Computed values

When the oxidation of the Ge–H bond in the Ge cluster model GeH(GeH3)2-H by H2O2 in aqueous solution (single-step oxidation in 1 M etchant, 6 extra water molecules treated explicitly) is calculated with ωB97M-V/SMD//B3LYP-D4 (remark: this method missed its lab check; B3LYP-D4 and ωB97M-V disagree, so the saddle may be misplaced; probably too high, as this functional overestimates saddles with a long O-O bond; ωB97M-V's barriers for Ge and SiGe are far above those from measured etch rates), the gas-phase electronic energy term in the Gibbs free energy barrier ΔG‡ at 25 °C is 128.6 kJ/mol, the contribution of implicit solvation to the free energy of activation at 25 °C is -7.1 kJ/mol, the zero-point energy contribution to the Gibbs free energy of activation at 25 °C is -10.0 kJ/mol, the thermal enthalpy contribution to ΔG‡ at 25 °C is 5.2 kJ/mol and the −TΔS‡ at 25 °C is 42.9 kJ/mol.
We ran ωB97X-D3(BJ) on gaseous Ir(chd)⁻ (triplet, anion of: (1,3-cyclohexadiene)iridium) and found that its stockholder (Hirshfeld) charge on Ir is -0.40 e, its Hirshfeld charge on the 1,3-cyclohexadiene ligand is -0.60 e, its Hirshfeld spin population ρ_spin(Ir) is 1.71 and its Hirshfeld spin population on the 1,3-cyclohexadiene ligand is 0.29.
We ran r2SCAN with semicore states on an O atom (bonded to 3 In and 1 Zn at 1.97 to 2.39 Å) in amorphous indium-zinc oxide (5:1 In:Zn) (melt-quench model no. 1, without defects) (remark: such values missed their lab check; a learned potential made the glass) and found that its ¹⁷O quadrupole coupling C_Q (eQV_zz/h) is -2.61 MHz.
When 4H-SiC (P63mc) with a substitutional P concentration of 1.3×10²¹/cm³ (2.78% of C lattice sites) (periodic neutral impurity centers of 3m symmetry, hexagonal site with a first shell of 4 Si, pristine r2SCAN lattice vectors, non-SOC calculation) is calculated with LAK on r2SCAN geometries (remark: not checked against measurements; another form is close in energy, and other methods may prefer it), the ΔE_VBM (doped minus undoped, host cores aligned) is 0.006 eV, the Bloch character retained by the valence band edge is 97 %, the phosphorus character of the valence band edge is 4.9 %, the energy shift of the bottom of the conduction band on doping, with the cores of the host atoms lined up is -0.171 eV, the unfolded spectral weight of the conduction band minimum is 98 % and the phosphorus character of the conduction band edge is 3.1 %.
When oxygen vacancy (V_O) in the vicinity of the SiO2/Si(111) interface (d = 1.0 Å into a-SiO2 from interface 2, 2 Si nearest neighbors, EF − EV(Si) = 0, O2-molecule chemical potential) is calculated with DFT (r2SCAN) (remark: one site in one model; not converged with the cell's size; not checked against measurements), the defect formation energy in charge state +2 is 7.64 eV.
We ran HSE06 on r2SCAN+rVV10 geometries on Be/Hf co-doped zinc-blende AlN (16.7% Be and 16.7% Hf, as fractions of cation sites) (zero pressure, one Al32Be8Hf8N48 SQS) (remark: this method missed its lab check) and found that its computed Eg (counting any defect levels) is 3.52 eV.
When the reaction SiH3(NiPr2) → SiH2(NiPr2)* + H* (SiH3(NiPr2) = (diisopropylamino)silane) at a full inhibitor layer of butanethiol (bound by BuSH → C4H9S* + ½ H2; 6.1 per nm²) on clean Cu(111) surface (supercell area of 1.48 nm²) is calculated with r2SCAN+rVV10 (remark: not checked against measurements; a surface atom is drawn up, over an unknown barrier; from a constrained structure, not a true saddle), the transition-state energy relative to the separated reactants is 3.25 eV and the activation barrier relative to the adsorbed state is 3.61 eV.
When CH2 on Ir(111) is calculated with rev-vdW-DF2 (remark: this method missed its lab check; some starts fell apart, so it may be short-lived), the formation energy referenced to gas-phase CH4 and H2 is 0.65 eV.
We ran DFT (r2SCAN) on an O atom (bonded to 2 In and 1 Ga at 1.82 to 2.13 Å) in amorphous In-Ga-Zn oxide (In:Ga:Zn = 2:2:1) (defect-free, quenched sample 1) (remark: such values missed their lab check; a learned potential made the glass) and found that its ¹⁷O quadrupole coupling C_Q (eQV_zz/h) is 5.05 MHz and its electric-field-gradient (EFG) asymmetry η is 0.42.
When [VF5(H2O)]⁰(aq) (octahedral coordination, spin singlet) is calculated with B3LYP-D4/C-PCM with no outer waters, the shortest V–F bond length is 1.723 Å, the max. V-F bond distance is 1.763 Å and the d(V–OH2) is 2.111 Å.
We ran RPBE//rev-vdW-DF2 on the reaction Al(CH3CH(CH2)CH3)3* → Al(CH3CH(CH2)CH3)2* + CH3CH(CH2)CH3* on Al-terminated θ-CuAl2(001) precovered with 21.9 Cu per nm² (A = 1.83 nm²) (remark: the layer has a lower arrangement that the search missed; the layer is metastable) and found that its intrinsic activation energy of the surface step, from the adsorbed reactant is 0.14 eV and its transition-state energy referenced to the vapor-phase reactant is 0.09 eV.
We ran PBE0-D3(BJ)//ωB97X-D3(BJ) on the gas-phase dissociative electron attachment e⁻ + Te(iPr)2 → Te(iPr)⁻ + iPr (remark: not checked against measurements) and found that its thermodynamic threshold energy at 0 K is 0.28 eV.
When the reaction HCl(g) → HCl(surface, split or whole) on HCl-exposed hydroxylated wurtzite ZnO(0001) surface (initially 5.6 bridging OH per nm², 7.4 HCl per nm² adsorbed) (cell area 1.08 nm²) is calculated with RPA@PBEsol//r2SCAN+rVV10 (remark: not checked against measurements; a rebuilt layer, which a real surface needn't reach; the polar slab has an unscreened field), the mean energy of reaction for building up this coverage from zero is -1.42 eV.
We ran ωB97M-V with measured sublimation enthalpies and rev-vdW-DF2's formation energy of the solid on the reaction WO2Cl2(g) + 5/2 Si2H6(g) → WSi2(s) + SiCl2(g) + 2 SiO(g) + 15/2 H2(g) (remark: this method missed its lab check) and found that its enthalpy change of the reaction at 298 K is 0.43 eV.
When the gas-phase ion-pair formation e⁻ + SiMe(SH) → SiMe⁺ + SH⁻ + e⁻ is calculated with ωB97M-V//ωB97X-D3(BJ) (remark: not checked against measurements), the thermodynamic threshold energy at 0 K is 8.38 eV.
We ran B2GP-PLYP-D3(BJ)//ωB97X-D3(BJ) on gaseous RuCl3(NH2) (name: amidotrichlororuthenium) (remark: not checked against measurements; spin-contaminated) and found that its VIE is 9.01 eV.
We ran PBEsol (partly with r2SCAN force constants) + T-matrix and Boltzmann transport on a Ca(Ga) center in ZnInGaO4 (space group R3m, No. 160) (ordered structure, -1 charge state, defect concentration 1×10²⁰ cm⁻³, electron-phonon scattering neglected) (remark: the same calculation in r2SCAN missed its lab check on dopants that give free carriers; the defect's scattering is probably a little low; the real, disordered material conducts heat much less well) and found that its in-plane (⊥ c) lattice thermal conductivity at 300 K is 22.7 W/mK and its κph(300 K) along c is 17.2 W/mK.
When C on Al's site next to interstitial H in α-Al2O3 (space group R-3c) (charge -1, spin 1/2, about C1 symmetry, nucleus: C with 1 H at 1.05 Å and 2 O at 1.40 to 1.42 Å, part of the defect and with the most spin) is calculated with hybrid DFT (HSE06) (remark: this charge is never the stable one), the ¹³C hyperfine tensor eigenvalue with the smallest absolute value is 366 MHz, the intermediate-magnitude principal value of the ¹³C hyperfine tensor is 370 MHz, the largest-magnitude principal component of the carbon-13 HFC tensor is 602 MHz and the core-polarization contribution to the ¹³C isotropic hyperfine coupling constant is -82.0 MHz.
When the reaction Ga(NH3)* + 3 F* → Ga vacancy + GaF3(NH3)(g) at a top Ga atom (originally bonded to 5 F) on (01-12) GaF3 at the fivefold site (cell area 2.01 nm²) is calculated with rev-vdW-DF2//r2SCAN+rVV10 (remark: not checked against measurements), the energy change on desorption of the etch product is 4.49 eV.
We ran hybrid DFT (HSE06) on the V(Ga)–V(N) pair in wurtzite GaN (space group P63mc, No. 186) (charge +1, spin 1/2, about C1 symmetry, nucleus: Ga with 4 N at 1.92 to 1.95 Å, 1.92 Å from the atom with the most spin) (remark: the isotropic part lacks core polarization) and found that its ⁶⁹Ga isotropic hyperfine coupling is -109 MHz and its axial hyperfine coupling constant b of ⁶⁹Ga (with A∥ = a + 2b) is 1.29 MHz.
When LiMgPdSn (space group F-43m, No. 216) is calculated with RPBE + Boltzmann transport with electron-phonon scattering (remark: the same calculation in r2SCAN missed its lab check on Hall coefficients for a constant mean free path), the normal Hall coefficient at 295 K (low field, negative for n-type conduction) is 2.06 ×10⁻¹⁰ m³/C and the Hall mobility limited by electron-phonon scattering at T = 295 K is 21 cm² V⁻¹ s⁻¹.
When gaseous VO2F (name: fluorodioxovanadium) is calculated with ωB97M-V//ωB97X-D3(BJ) (remark: not checked against measurements; the double hybrid and the other functionals disagree), the VIE is 11.89 eV and the ionization energy (adiabatic) is 11.40 eV.
When CH3CH(CH3)CH3(a) → CH3CH(CH2)CH3(a) + H(a) on the Al-terminated (100) face of RuAl is calculated with harmonic transition-state theory on RPBE//rev-vdW-DF2, the log10 of the reverse rate coefficient in s⁻¹ per surface site at 300 °C, for unit coverages of the reacting species is -0.3 and the base-10 logarithm of the reactive sticking coefficient at 300 °C is -18.7.
We ran hybrid DFT (HSE06) on a N(i) center in c-In2O3 (charge +1, spin 1, about C1 symmetry, nucleus: O with 4 In at 2.17 to 2.23 Å, 2.72 Å from the atom with the most spin) and found that its isotropic hyperfine parameter a for ¹⁷O is -4.02 MHz, its ¹⁷O dipolar hyperfine coupling T (A∥ = a_iso + 2T) is -2.41 MHz, its Voronoi spin population of the atom is 0.032 electrons, its local s-channel spin population (PAW-sphere projection) is 0.001 electrons and its site-projected net spin of p character (PAW sphere) is 0.027 electrons.
When the transfer of CH3CH(CH2)CH3 from adsorbed Al(CH3CH(CH2)CH3)I to the Al-terminated γ-TiAl(110) surface to leave adsorbed AlI is calculated with r2SCAN+rVV10//rev-vdW-DF2 (remark: the same calculation in rev-vdW-DF2 missed its lab check; the slab's lower magnetic state isn't used), the intrinsic activation energy of the surface step, from the adsorbed reactant is 0.46 eV.
We ran rev-vdW-DF2 on the band of the symmetric Ge-H stretch of GeH3 bonded to Si (2 modes per cell) at the reacting site after the step Ge2H6(g) → GeH3* + GeH3* (at the two atoms of one dimer (bare Si and bare Si)) on H/Si(001)-(2×1) (fully covered apart from the reacting sites) (simulation cell of 2.4 nm²) (remark: the product may have lower forms) and found that its harmonic band position averaged over modes with intensities as weights is 2039 cm^-1.
We ran RPBE//r2SCAN+rVV10 on H-adsorbed Ni(110) (θ = 1.5 H/nm², initially adsorbate-free surface) (cell area 0.68 nm²) (remark: its electronic state is in doubt; r2SCAN+rVV10 missed its lab check on level shifts) and found that its work function (WF) is 4.32 eV and its work function change relative to the unmodified surface is 0.01 eV.
We ran transition-state theory on rev-vdW-DF2//r2SCAN+rVV10 on the reaction [C4H9S]* + Hf(MeCp)2Me(OMe) → Me* + [C4H9S]Hf(MeCp)2(OMe) (Hf(MeCp)2Me(OMe) = methoxo(methyl)bis(methylcyclopentadienyl)hafnium) at a full inhibitor layer of butanethiol (bound by BuSH → C4H9S* + ½ H2; 5.7 per nm²), less one molecule per cell, on clean Ru(0001) surface (surface cell area 1.57 nm², p = 10 Pa) (remark: not checked against measurements; from a constrained structure, not a true saddle; with estimated vibrations) and found that its log10(k/s⁻¹) from the adsorbed state at 250 °C is -27.5.
When the gas-phase electron-impact dissociative ionization CH3CHF + e⁻ → CH3⁺ + CHF + 2e⁻ (parent molecule: 1-fluoroethyl radical) is calculated with ωB97M-V//ωB97X-D3(BJ) (remark: not checked against measurements), the thermodynamic threshold energy at 0 K is 13.48 eV.
We ran transition-state theory with Eckart tunneling on ωB97M-V//ωB97X-D3(BJ) on the gas-phase ligand exchange SiHCl3 + Al(N(CH3)2)3 → SiHCl2N(CH3)2 + Al(N(CH3)2)2Cl (remark: not checked against measurements; overstated, as the saddle lies below the reactants) and found that its common logarithm of the high-pressure limiting rate coefficient in cm³ molecule⁻¹ s⁻¹ at 100 °C is -13.5, its common logarithm of the high-pressure limiting rate coefficient in cm³ molecule⁻¹ s⁻¹ at 200 °C is -13.9, its common logarithm of the high-pressure limiting rate coefficient in cm³ molecule⁻¹ s⁻¹ at 300 °C is -14.2 and its common logarithm of the high-pressure limiting rate coefficient in cm³ molecule⁻¹ s⁻¹ at 400 °C is -14.4.
We ran r2SCAN ΔSCF on r2SCAN+rVV10 geometries on a Si atom (in C3H10NSi; bonded to N and 3 C) of reacted SiMe3(NHSiMe3) (split into C3H10NSi (on Ta) and C3H9Si (on Ta)) on bare cubic TaN(100), distorted (coverage 0.65 per nm²) (remark: its lab check passed, but had no case like this; the thin slab distorts; the surface is metastable, as it has a lower form; the slab is probably too thin, so it may be 0.4 eV off; other products may be lower) and found that its Si 2p3/2 XPS peak position on a Fermi-referenced binding-energy scale calibrated with one measured line is 101.16 eV.
When the Si-terminated MoSi2(10-11) slab (hexagonal bulk structure) with NO adsorbed is calculated with detailed balance with unit sticking on rev-vdW-DF2 (remark: this method missed its lab check on binding energies; some starts fell apart, so it may be short-lived), the log10(kd/s⁻¹) for desorption at 200 °C is -8.7, the log10(kd/s⁻¹) for desorption at 300 °C is -4.2 and the log10(kd/s⁻¹) for desorption at 400 °C is -1.0.